Simulation summary

DFT (PBEsol) predicts that a neutral Cu vacancy in KCu4S3 in P4/mmm (32-atom cell) has a mean outward displacement of first-shell atoms from the defect site of -0.066 Å and a largest displacement magnitude among host-lattice atoms of 0.146 Å.
r2SCAN meta-GGA predicts that a V_Nb⁰ center in intermetallic TaNb2Al9 in Immm, no. 71 (supercell size: 36 atoms) has a mean outward displacement of first-shell atoms from the defect site of -0.028 Å and a largest displacement magnitude among host-lattice atoms of 0.120 Å.
DFT (PBEsol) gives a P_Ga⁰ center (site 3 of 6) in Ga3PAs2 in P3m1, no. 156 (supercell size: 36 atoms) a mean outward displacement of first-shell atoms from the defect site of 0.047 Å and a largest displacement magnitude among host-lattice atoms of 0.106 Å.
DFT (PBE) gives a neutral Hf vacancy (site 3 of 3) in Hf3Zr4Sn in Pmm2 (32-atom cell) a mean outward displacement of first-shell atoms from the defect site of -0.015 Å and a largest displacement magnitude among host-lattice atoms of 0.103 Å.